DFT results

Cd2 Cu1 Ga1 Te4 (I4̄2m), conduction electrons | HSE06 + spin-orbit coupling | Seebeck coefficient S at room temperature and doping concentration 1e+18 cm⁻³: -208 μV K⁻¹ | Seebeck coefficient S at room temperature and doping concentration 1e+19 cm⁻³: -73 μV K⁻¹ | Seebeck coefficient S at room temperature and doping concentration 1e+20 cm⁻³: -55 μV K⁻¹
Cl6 Mo2 Na1 O2 (C2/m) | r²SCAN+U+rVV10 (remark: without LO-TO splitting) | highest-frequency Γ mode without LO–TO splitting: 499 cm⁻¹
Al1 Hf1 Ir1 Mg1 (F4̄3m) | HSE06 | optical permittivity ε_opt: 15.5 | refractive index: 3.94 | optical birefringence: 0.000 | reflectivity below the band gap: 0.354 | electronic polarizability α_e: 12.9 Å³ per formula unit
Bi2MgO4 (C2/m) | r2SCAN | frequency of the strongest Raman-active phonon: 138 cm⁻¹ | area percentage of the strongest Raman peak: 23 | scattering efficiency per unit path length and solid angle of the strongest Raman peak: 520 ×10⁻⁹ per cm per sr | differential Raman cross section per unit volume summed over all lines: 2300 ×10⁻⁹ per cm per sr | average electronic permittivity ε_el: 4.85